DFT results

## Ga4PAsSb2 (Cm), +1.6% biaxial strain in the (001) plane, other dimensions held
optB88-vdW results
strain energy E<sub>s</sub>: 5.217 meV/atom
average of the two in-plane principal stresses (tension taken as positive): 1.901 GPa